{"compound": "CdAl4AsP3S", "space_group": "Pm, no. 6", "method": "PBEsol+D3(BJ)", "remark": "doubtful: it includes the strain energy of another functional's geometry", "mixing enthalpy with respect to R3m CdAl4P4S and R3m CdAl4As4S [meV per atom]": 2.165}